First-principles data

formula; symmetry; case; functional; remark; formation enthalpy [eV]
AgIn2Te3I; P1, #1; neutral antisite tellurium on the iodine sublattice, 28 atoms per supercell, pure elements as reference; HSE06; doubtful: it includes the strain energy of another functional's geometry; 1.43
Zr3Ta5C8 (zirconium tantalum carbide); Cm, #8; neutral tantalum vacancy (site 2 of 5), 48 atoms per supercell, pure elements as reference; r2SCAN; -; 5.76
CaMn2NAs; Cmcm; neutral Ca interstitial, 30-atom cell, from the pure elements; r2SCAN+rVV10; doubtful: it includes the strain energy of another functional's geometry; 4.63
ordered Sc0.5Al0.5N; P4mm, #99; neutral antisite aluminum on the scandium sublattice (site 1 of 3), 48 atoms per supercell, pure elements as reference; r2SCAN+D3(BJ)-ATM; -; 1.22
SnZnO2 (tin zinc oxide); P-1, #2; neutral tin vacancy (4-fold site), 32 atoms per supercell, pure elements as reference; HSE06; -; 1.58
intermetallic Ti5In2; C2/m, #12; neutral titanium vacancy (site 2 of 3), 28-atom simulation cell, Ti-rich chemical potentials; HSE06; doubtful: it includes the strain energy of another functional's geometry; 2.20
intermetallic Nb2CrFe3; R-3m, #166; neutral iron vacancy, 24 atoms per supercell, pure elements as reference; PBEsol; doubtful: the cells may be in different spin or electronic states, so their differences needn't come from the stated change; 2.46
intermetallic Pd14CuBi; Amm2, #38; neutral palladium vacancy (site 5 of 7), 32 atoms per supercell, pure elements as reference; HSE06; doubtful: it includes the strain energy of another functional's geometry; 1.32
I; C2; neutral I vacancy (site 1 of 4), 24-atom cell, from the pure elements; rVV10; -; 1.31
intermetallic Ba2Mg4Sn3Bi; P-4m2, #115; neutral antisite bismuth on the barium sublattice, 30 atoms per supercell, pure elements as reference; MACE-MPA-0 (machine-learned potential); -; 2.53
LaScO3 (lanthanum scandium oxide); P-6m2, #187; neutral oxygen vacancy, 45 atoms per supercell, pure elements as reference; LDA; doubtful: it includes the strain energy of another functional's geometry; 5.68
intermetallic La2Pt4ZnGa3; P-4m2, #115; neutral platinum vacancy (site 3 of 3), 30 atoms per supercell, pure elements as reference; PET-OMAD-S (machine-learned potential); -; 1.96